formula  system  functional  remark  result
amorphous Ga2O3  Ga atom (bonded to 4 O; 3.28 Å from the defect) at an O vacancy holding one H (charge -1; as H on metal; the missing O was bonded to 3 Ga; nearest metals Ga at 1.5 Å, Ga at 1.8 Å, Ga at 2.2 Å, Ga at 3.3 Å and Ga at 3.4 Å)  LAK on r2SCAN geometries  such values missed their lab check; a learned potential made the glass; metals trap two of the electrons  ⁷¹Ga quadrupole coupling constant (C_Q) -25.1 MHz
amorphous In-Ga oxide (In:Ga = 1:5)  Ga atom (bonded to 5 O; 2.21 Å from the defect) at an O vacancy (charge 0; the missing O was bonded to 3 Ga; nearest metals Ga at 1.4 Å, Ga at 1.8 Å, Ga at 2.2 Å, Ga at 3.4 Å and Ga at 3.4 Å)  r²SCAN  such values missed their lab check; a learned potential made the glass  ⁷¹Ga quadrupole coupling constant (C_Q) -25.3 MHz; EFG asymmetry parameter η 0.45
a-Ga-Zn-O (cation ratio Ga:Zn = 2:1)  Ga atom (bonded to 4 O; 2.54 Å from the defect) at interstitial H (charge -1; as H on metal; nearest metals Ga at 1.6 Å, Ga at 2.5 Å, Zn at 2.6 Å, Ga at 2.9 Å and Ga at 3.1 Å)  r²SCAN  such values missed their lab check; a learned potential made the glass; usually not the lowest form at this charge  ⁷¹Ga quadrupole coupling constant (C_Q) -15.0 MHz; EFG asymmetry parameter η 0.81